According to HSE06, K7As3 in P-6m2 has a calculated smallest direct band-gap energy E$_{g}$,dir of 0.13 eV, a mass density of 2.33 g/cm^3 and a formation energy ΔE$_{cp}$ relative to the most competing phases of 58 meV per atom.
According to PBE, orthorhombic perovskite barium titanium oxide has a calculated smallest direct band-gap energy E$_{g}$,dir of 2.91 eV. Experiment gives BaTiO3 (tetragonal, P4mm) a smallest direct gap of 3.05 eV (single crystal, 298 K, from k^2 extrapolation, optical absorption edge).
According to HSE06, LiKF$_{2}$ in C2/c has a calculated smallest direct band-gap energy E$_{g}$,dir of 8.43 eV, a mass density of 2.29 g/cm^3 and a formation energy ΔE$_{cp}$ relative to the most competing phases of 51 meV per atom.
According to HSE06, dilithium molybdate in C2/c has a calculated smallest direct band-gap energy E$_{g}$,dir of 4.77 eV.
At the HSE06 level, SiB$_{4}$CO$_{6}$ in P6$_{3}$mc shows a calculated smallest direct band-gap energy E$_{g}$,dir of 7.03 eV.
According to r2SCAN, CrCaLiN$_{3}$ in Cc has a calculated smallest direct band-gap energy E$_{g}$,dir of 1.51 eV.
According to HSE06, Cd$_{2}$AgTlSe$_{4}$ in Pmn2$_{1}$ has a calculated smallest direct band-gap energy E$_{g}$,dir of 0.75 eV.
According to r²SCAN+rVV10, CuC$_{4}$N$_{3}$ in Ima2 has a calculated smallest direct band-gap energy E$_{g}$,dir of 2.89 eV.
According to HSE06, MgSn2F6 in C2/c has a calculated smallest direct band-gap energy E$_{g}$,dir of 5.20 eV.
At the r²SCAN+U level, MoKN$_{2}$F$_{4}$ in Cm shows a calculated smallest direct band-gap energy E$_{g}$,dir of 1.18 eV.
According to HSE06, MnBr3 in R3 has a calculated smallest direct band-gap energy E$_{g}$,dir of 0.81 eV.
At the HSE06 level, TaI$_{2}$Cl$_{3}$ in Pmmn shows a calculated smallest direct band-gap energy E$_{g}$,dir of 3.02 eV.